Computed values

Crystal & Space group & Case & Functional & Remark & Result \\
\hline
4H-SiC & P63mc & B on Si's site next to Be on Si's site, 4H polytype, charge 0, spin 1/2, on the hexagonal site of Si and the hexagonal site of Si, about C1 symmetry, nucleus: Si with 4 C at 1.86 to 1.93 Å, 1.86 Å from the atom with the most spin & DD-PBE0 on HSE06 geometries & the cell is far too small for this state & integrated spin magnetization in the atom's Voronoi volume 0.002 electrons \\
m-HfO2 & - & Si_Hf–Li_i center, charge 0, spin 1/2, about C1 symmetry, nucleus: Hf with 7 O at 2.04 to 2.24 Å, 3.37 Å from the atom with the most spin & DD-PBE0 on HSE06 geometries & this charge is never the stable one & integrated spin magnetization in the atom's Voronoi volume 0.008 electrons \\
rutile SnO2 & - & Ag_Sn, charge -1, spin 1, about D2h symmetry, nucleus: Sn with 6 O at 2.02 to 2.08 Å, 3.72 Å from the atom with the most spin, mean of 4 alike & PBEsol on HSE06 geometries & - & integrated spin magnetization in the atom's Voronoi volume 0.005 electrons \\
HfZrO4 & Pc & F on O's site next to N on O's site, polar orthorhombic phase, Hf and Zr in alternate (001) planes, charge -1, spin 1/2, on the O site with 1 Hf and 2 Zr at a mean 2.11 Å and the O site with 2 Hf and 2 Zr at a mean 2.19 Å, about C1 symmetry, nucleus: F with 2 Zr at 2.17 to 2.33 Å and 1 Hf at 2.25 Å, part of the defect, 2.17 Å from the atom with the most spin & r2SCAN on HSE06 geometries & - & integrated spin magnetization in the atom's Voronoi volume 0.016 electrons \\
InGaZnO4 & P2/m & W on In's site next to interstitial F, Ga and Zn ordered in rows, charge +1, spin 1/2, on the In site with 6 O at a mean 2.19 Å, about Cs symmetry, nucleus: F with 2 In at 2.19 Å, 3 O at 2.21 to 2.46 Å and 1 Ga at 2.33 Å, part of the defect, 3.52 Å from the atom with the most spin & PBEsol on HSE06 geometries & sensitive to the k-mesh & integrated spin magnetization in the atom's Voronoi volume -0.001 electrons \\
zircon-type HfSiO4 & - & F_O–P_Si center, charge +1, spin 1/2, about Cs symmetry, nucleus: Si with 4 O at 1.62 to 1.65 Å, 2.71 Å from the atom with the most spin & PBEsol on HSE06 geometries & this charge is never the stable one & integrated spin magnetization in the atom's Voronoi volume 0.024 electrons \\
β-Si3N4 & - & Hg_Si, charge -1, spin 1/2, about Cs symmetry, nucleus: Hg with 4 N at 2.07 to 2.16 Å, part of the defect, 2.16 Å from the atom with the most spin & HSE06 & - & integrated spin magnetization in the atom's Voronoi volume 0.149 electrons; l = 0 projected spin population in the atom's PAW sphere -0.014 electrons; p-orbital spin population in the atom's PAW sphere 0.029 electrons; d-projected spin magnetization within the atom's PAW sphere 0.129 electrons \\
diamond cubic Si & Fd-3m & N on Si's site next to Se on Si's site, charge 0, spin 1/2, about C3v symmetry, nucleus: Si with 1 N at 1.83 Å and 3 Si at 2.36 to 2.43 Å, 4.62 Å from the atom with the most spin, mean of 3 alike & r2SCAN on HSE06 geometries & the cell is far too small for this state; sensitive to the k-mesh & integrated spin magnetization in the atom's Voronoi volume 0.021 electrons \\
hexagonal La2O3 & P-3m1, #164 & Hf_La–V_O center, charge -2, spin 3/2, on the O site with 4 La at a mean 2.39 Å, about C3v symmetry, nucleus: La with 7 O at 2.39 to 2.79 Å, 3.87 Å from the atom with the most spin, mean of 3 alike & r2SCAN on HSE06 geometries & the ground state is unsure & integrated spin magnetization in the atom's Voronoi volume 0.035 electrons \\
alpha-quartz SiO2 & - & C_O–K_i center, charge 0, spin 1/2, about C1 symmetry, nucleus: Si with 3 O at 1.61 to 1.65 Å and 1 C at 1.84 Å, part of the defect, 1.84 Å from the atom with the most spin & r2SCAN on HSE06 geometries & - & integrated spin magnetization in the atom's Voronoi volume 0.018 electrons \\
α-GaN & - & Ca_Ga–Fe_Ga center, charge 0, spin 2, about Cs symmetry, nucleus: Ga with 4 N at 1.92 to 1.96 Å, 3.25 Å from the atom with the most spin, mean of 2 alike & HSE06 & - & integrated spin magnetization in the atom's Voronoi volume 0.017 electrons; l = 0 projected spin population in the atom's PAW sphere 0.004 electrons; p-orbital spin population in the atom's PAW sphere 0.015 electrons; d-projected spin magnetization within the atom's PAW sphere 0.001 electrons \\
ZB GaAs & - & Si_As–Si_As center, charge -1, spin 1/2, about C2v symmetry, nucleus: Ga with 1 Si at 2.38 Å and 3 As at 2.46 to 2.48 Å, 2.38 Å from the atom with the most spin, mean of 4 alike & DD-PBE0 on HSE06 geometries & probably depends on the cell's size & integrated spin magnetization in the atom's Voronoi volume 0.001 electrons \\
monoclinic ZrO2 & P21/c, #14 & Ta_Zr–Y_Zr center, charge +1, spin 1/2, about C1 symmetry, nucleus: Ta with 7 O at 1.91 to 2.23 Å, part of the defect, 3.71 Å from the atom with the most spin & DD-PBE0 on HSE06 geometries & - & integrated spin magnetization in the atom's Voronoi volume -0.002 electrons \\
zinc-blende Si0.5Ge0.5 & F-43m, #216 & Sn_Ge–V_Si center, an ordered alloy, charge -1, spin 1/2, about Cs symmetry, nucleus: Ge with 3 Si at 2.40 to 2.46 Å and 1 Sn at 2.94 Å, 3.75 Å from the atom with the most spin & HSE06 & sensitive to the k-mesh & integrated spin magnetization in the atom's Voronoi volume -0.033 electrons; l = 0 projected spin population in the atom's PAW sphere -0.010 electrons; p-orbital spin population in the atom's PAW sphere -0.014 electrons; d-projected spin magnetization within the atom's PAW sphere 0.001 electrons \\
wurtzite AlN & - & Si_Al–N_i center, charge +1, spin 1/2, about Cs symmetry, nucleus: Al with 4 N at 1.87 to 1.89 Å, 4.21 Å from the atom with the most spin, mean of 2 alike & HSE06 & - & integrated spin magnetization in the atom's Voronoi volume 0.002 electrons; p-orbital spin population in the atom's PAW sphere 0.001 electrons \\
α-Al2O3 & R-3c, #167 & Hf_Al–Si_Al center, charge -1, spin 1/2, about C3 symmetry, nucleus: Si with 3 O at 1.87 Å, part of the defect and with the most spin & r2SCAN on HSE06 geometries & this charge is never the stable one & integrated spin magnetization in the atom's Voronoi volume 0.487 electrons \\